First-principles data

* tetragonal SrTiO3 [I4/mcm], Ni on Ti's site, charge -1, spin 1/2, about C1 symmetry, nucleus: Ti with 6 O at 1.89 to 2.04 Å, 3.89 Å from the atom with the most spin: PBEsol on HSE06 geometries (remark: hardly checked against measurements for such a metal; some of the distortion may be the host's own) isotropic part of the ⁴⁷Ti hyperfine tensor -1.64 MHz, axial component of the ⁴⁷Ti hyperfine tensor, (A∥ − a_iso)/2 -0.17 MHz
* m-HfO2, complex of an In substitutional on Hf and a Ti substitutional on Hf (In_Hf–Ti_Hf), charge 0, spin 1/2, about C1 symmetry, nucleus: Ti with 7 O at 1.89 to 2.27 Å, part of the defect, 2.05 Å from the atom with the most spin: PBEsol on HSE06 geometries (remark: transition-metal guests' couplings missed their lab check; a lower, rearranged state exists; much of the isotropic part may be the PAW potential's error; the orbital term is left out, and may be large) isotropic part of the ⁴⁷Ti hyperfine tensor 2.37 MHz
* monoclinic O2Zr, complex of a N substitutional on O and a Ti substitutional on Zr (N_O–Ti_Zr), charge +2, spin 1/2, on the O site with 3 Zr at a mean 2.09 Å, about C1 symmetry, nucleus: Ti with 6 O at 1.92 to 2.28 Å and 1 N at 2.02 Å, part of the defect, 2.02 Å from the atom with the most spin: hybrid DFT (HSE06) (remark: transition-metal guests' couplings missed their lab check; much of the isotropic part may be the PAW potential's error; the orbital term is left out, and may be large) isotropic part of the ⁴⁷Ti hyperfine tensor 1.19 MHz
* rutile TiO2 [P42/mnm], Cr on Ti's site, charge 0, spin 1, about C2 symmetry, nucleus: Ti with 6 O at 1.85 to 2.09 Å, 3.55 Å from the atom with the most spin, mean of 2 alike: r²SCAN on HSE06 geometries (remark: hardly checked against measurements for such a metal; in a test radical the isotropic part was over 25% off the all-electron value) isotropic part of the ⁴⁷Ti hyperfine tensor -1.15 MHz, axial component of the ⁴⁷Ti hyperfine tensor, (A∥ − a_iso)/2 -0.28 MHz
* wurtzite AlN, complex of a Si substitutional on Al and a Ti substitutional on Al (Si_Al–Ti_Al), charge 0, spin 1, about C1 symmetry, nucleus: Ti with 4 N at 2.06 to 2.18 Å, part of the defect and with the most spin: PBEsol on HSE06 geometries (remark: transition-metal guests' couplings missed their lab check; much of the isotropic part may be the PAW potential's error; the orbital term is left out, and may be large) isotropic part of the ⁴⁷Ti hyperfine tensor 22.4 MHz
* monoclinic Ga2O3, Ti substitutional on Ga (Ti_Ga), charge 0, spin 1/2, on the Ga site with 6 O at a mean 2.00 Å, about Cs symmetry, nucleus: Ti with 6 O at 1.96 to 2.14 Å, part of the defect and with the most spin: r²SCAN on HSE06 geometries (remark: transition-metal guests' couplings missed their lab check; much of the isotropic part may be the PAW potential's error; the orbital term is left out, and may be large; in a test radical the isotropic part was over 25% off the all-electron value) isotropic part of the ⁴⁷Ti hyperfine tensor 18.6 MHz